amorphous In-Ga-O with In:Ga = 1:1, In atom (neighbours O at 2.09, 2.14, 2.18, 2.19, 2.28 and 2.35 Å; nearest metal Ga at 3.02 Å; 5.27 Å from the defect) at an O vacancy (charge +1; the missing O was bonded to 3 In; nearest metals In at 2.0 Å, In at 2.1 Å, In at 2.5 Å, Ga at 3.4 Å and In at 3.4 Å)
functional: DFT-r2SCAN
remark: a learned potential made the glass; this form is never the stable one in HSE06
net s spin on the atom (in its PAW sphere): 0.001 electrons
net p spin on the atom (in its PAW sphere): 0.000 electrons
net d spin on the atom (in its PAW sphere): 0.000 electrons

amorphous Ga2O3, O atom (neighbours Ga at 1.85 Å (which has 4 O), Ga at 1.88 Å (5 O), Ga at 1.93 Å (3 O); 3.13 Å from the defect) at an O vacancy holding one H (charge 0; as H on metal; the missing O was bonded to 3 Ga; nearest metals Ga at 1.8 Å, Ga at 2.2 Å, Ga at 2.2 Å, Ga at 3.0 Å and Ga at 3.2 Å)
functional: DFT-r2SCAN
remark: a learned potential made the glass; this form is never the stable one in HSE06
net s spin on the atom (in its PAW sphere): 0.010 electrons
net p spin on the atom (in its PAW sphere): 0.064 electrons